At the r²SCAN+D4 level, Ba₄SbBiO (#107) shows an E_form of -1.8 eV per atom.
According to SevenNet-l3i5 (machine-learned potential), Pr₂Ni₂O₃N (#69) (remark: doubtful: it relaxed to a cell whose proportions differ from the given one's by over 8%) has a volume per atom of 13 Å³/atom.
According to TM, a S substitutional on O (4-fold site) in KLaTi₂O₆ (potassium lanthanum titanium oxide) (#12) (1 out of 18) has a calculated width of the largest electronic gap close to E_F of 3.166 eV and a calculated E_LUMO − E_HOMO of 3.166 eV.
At the DFT (r2SCAN) level, TiNbC (R3m) shows an E_form of -0.7 eV per atom.
According to DFT (PBEsol), a neutral F vacancy (site 5 of 6) in NaCuZr₂F₁₁ (sodium copper zirconium fluoride) (#2) (30 atoms per supercell) has a total magnetic moment per cell of 1 μ_B and a max. atomic spin moment m_s of 0.429 μ_B.
At the hybrid DFT (HSE06) level, a neutral Zn-on-Cu antisite in Ca3Cu2Zn2Sb4 (P-3m1) (44-atom cell) shows a mean density of states in a window of roughly ±0.4 eV centred on E_F of 0.173 states/eV per atom.
At the DFT (PBEsol) level, Ru4CoAl5 (P4/mmm) shows a lowest zone-center optical phonon frequency (negative if imaginary) of 87.19 cm⁻¹.
At the DFT (PBEsol) level, Ba6Sr5Mg (C2/m) (remark: doubtful: it relaxed to a cell whose proportions differ from the given one's by over 8%) shows a volume per atom of 52 Å³/atom.
According to HISS+SOC, a film, in (001) orientation, of Au-In compound AuIn (with a thickness of about 13 Å) (remark: doubtful) has a mean density of states in a window of roughly ±0.2 eV centred on E_F of 0.313 states/eV per atom.
At the PBEsol+DMFT level, the (110) face of Mg-Sc-Ni compound MgSc₂Ni (#123) (4.5-Å-thick slab) shows a maximum dynamically screened moment of a d shell in the paramagnetic state of 0.039 μ_B, an instantaneous d-shell moment (maximum over sites) of 1.026 μ_B and a mass enhancement m*/m of 1.026.
At the DFT (r2SCAN) level, the (100) face of IrSbS (#29) (9.0-Å-thick slab) shows a calculated smallest direct gap of 0.430 eV.
At the hybrid DFT (HSE06) level, In₃Ga₃As₂Sb₄ (#21) shows a volume per atom of 24 Å³/atom.